DFT results

We ran WC on Ga3PN2 (space group Cmc21) (remark: doubtful: it includes the strain energy of another functional's geometry) and found that its formation energy referenced to the P3m1 phases of GaP and GaN is 114.2 meV per atom.